r2SCAN+rVV10 gives sodium strontium neptunium telluride (Na2SrNpTe4) in P2/m, monoclinic a mean Bader charge (Na) of 0.86 e, a mean Bader charge (Sr) of 1.45 e, a mean Bader charge (Np) of 1.74 e and a mean Bader charge (Te) of -1.23 e.
DFT-r2SCAN predicts that Sr2Pt6BP in R-3m has a mean Bader charge (Sr) of 1.43 e, a mean Bader charge (Pt) of -0.51 e, a mean Bader charge (B) of 0.21 e and a mean Bader charge (P) of 0.00 e.
r2SCAN+U+rVV10 predicts that magnesium cobalt bromide (Mg3CoBr8) in R-3m, rhombohedral has a mean Bader charge (Mg) of 1.71 e, a mean Bader charge (Co) of 1.14 e and a mean Bader charge (Br) of -0.78 e.
DFT-r2SCAN gives the Sr-Cu compound SrCu5 in F-43m, cubic a mean Bader charge (Sr) of 1.26 e and a mean Bader charge (Cu) of -0.25 e.
r2SCAN+rVV10 gives copper zinc telluride (CuZnTe2) in R3m, rhombohedral a mean Bader charge (Cu) of 0.23 e, a mean Bader charge (Zn) of 0.54 e and a mean Bader charge (Te) of -0.39 e.
r2SCAN+rVV10 predicts that C8H20Cu4N2O18P4 in P-1, triclinic has a mean Bader charge (N) of -1.29 e, a mean Bader charge (H) of 0.36 e, a mean Bader charge (Cu) of 1.28 e, a mean Bader charge (C) of 0.10 e, a mean Bader charge (P) of 3.64 e and a mean Bader charge (O) of -1.39 e.
r2SCAN+U+rVV10 predicts that cesium indium vanadium chloride (CsIn2VCl6) in P2_1/c, monoclinic has a mean Bader charge (Cs) of 0.86 e, a mean Bader charge (In) of 0.80 e, a mean Bader charge (V) of 1.75 e and a mean Bader charge (Cl) of -0.70 e.
DFT-r2SCAN gives PrTi2Al20 in Fd-3m a mean Bader charge (Pr) of 1.20 e, a mean Bader charge (Ti) of 0.74 e and a mean Bader charge (Al) of -0.13 e.
DFT-r2SCAN predicts that La2ON in P-3m1, trigonal has a mean Bader charge (La) of 1.61 e, a mean Bader charge (O) of -1.44 e and a mean Bader charge (N) of -1.78 e.
r2SCAN+U gives AgMn3C4O12 in R32, rhombohedral a mean Bader charge (Ag) of 0.79 e, a mean Bader charge (Mn) of 1.72 e, a mean Bader charge (C) of 2.39 e and a mean Bader charge (O) of -1.29 e.
DFT-r2SCAN gives TeSO4 in Cc a mean Bader charge (Te) of 2.52 e, a mean Bader charge (S) of 2.59 e and a mean Bader charge (O) of -1.28 e.
DFT-r2SCAN predicts that the Y-Mg-Pd compound YMg3Pd12 in P4/mmm, tetragonal has a mean Bader charge (Y) of 1.74 e, a mean Bader charge (Mg) of 1.62 e and a mean Bader charge (Pd) of -0.55 e.